Simulation summary

## gaseous Al(CF3)3, name: tris(trifluoromethyl)aluminium
PBE0-D3(BJ)//ωB97X-D3(BJ) results
remark: not checked against measurements
adiabatic ionization potential (cation consists of loosely bound fragments): 8.18 eV
vertical electron affinity: 1.47 eV
adiabatic electron affinity (EA_a): 2.35 eV
first VDE of the corresponding monoanion: 3.41 eV

## gaseous AlEt2, name: diethylaluminium
PBE0-D3(BJ)//ωB97X-D3(BJ) results
adiabatic ionization energy (AIE): 6.08 eV

## gaseous Co(NO), name: nitrosylcobalt
B2GP-PLYP-D3(BJ)//ωB97X-D3(BJ) results
remark: not checked against measurements; the double hybrid and the other functionals disagree; a ground state's spin is unsure; lacks the spin-orbit correction
adiabatic ionization energy (AIE): 6.50 eV

## gaseous CuF(NH2), name: amidofluorocopper
r2SCAN-D4//ωB97X-D3(BJ) results
remark: not checked against measurements; a ground state's spin is unsure
adiabatic ionization energy (AIE): 10.03 eV

## gaseous AlF2I, name: difluoroiodoaluminium
r2SCAN-D4//ωB97X-D3(BJ) results
adiabatic ionization energy (AIE): 10.17 eV

## gaseous RuCl2Br, name: bromodichlororuthenium
PBE0-D3(BJ)//ωB97X-D3(BJ) results
remark: not checked against measurements; a ground state's spin is unsure
adiabatic ionization energy (AIE): 9.35 eV

## gaseous GeOCl2, name: dichlorooxogermanium
PBE0-D3(BJ)//ωB97X-D3(BJ) results
remark: not checked against measurements
adiabatic ionization energy (AIE): 10.24 eV
vertical electron affinity: 1.09 eV
adiabatic electron affinity (EA_a): 2.61 eV
first VDE of the corresponding monoanion: 3.77 eV

## gaseous Si(allyl)(OMe)2, name: (allyl)dimethoxosilicon
ωB97M-V//ωB97X-D3(BJ) results
remark: not checked against measurements
first adiabatic ionization energy (cation relaxes to a rearranged structure): 6.01 eV

## gaseous Co(CO)(NO)(OH2), name: aqua(carbonyl)(nitrosyl)cobalt
B2GP-PLYP-D3(BJ)//ωB97X-D3(BJ) results
remark: not checked against measurements; an electronic state is unsure
adiabatic ionization energy (AIE): 7.08 eV

## gaseous nBuOH, name: 1-butanol
r2SCAN-D4//ωB97X-D3(BJ) results
remark: not checked against measurements
first adiabatic ionization energy (cation relaxes to a rearranged structure): 9.17 eV

## gaseous ReO, name: rhenium monoxide
CCSD(T)//ωB97X-D3(BJ) results
remark: not checked against measurements; a ground state's spin is unsure; lacks the spin-orbit correction
adiabatic ionization energy (AIE): 8.38 eV
vertical electron affinity: 1.49 eV
adiabatic electron affinity (EA_a): 1.65 eV

## gaseous ScCl, name: scandium monochloride
PBE0-D3(BJ)//ωB97X-D3(BJ) results
remark: not checked against measurements; a ground state's spin is unsure
adiabatic ionization energy (AIE): 6.42 eV
vertical electron affinity: 1.04 eV
adiabatic electron affinity (EA_a): 1.14 eV